compound	symmetry	case	theory	nearest-neighbour distance of Au in the bulk, charge state +1 [Å]	Löwdin charge of Au in the bulk, charge state +1 [e]
Si	Fd-3m	interstitial Au at the perfect screw dislocation, Burgers vector 1/2⟨110⟩, line along ⟨110⟩, core structure: glide set, reconstructed with a double period, one defect per 15.4 Å of line	DFT (r2SCAN)	2.45	0.77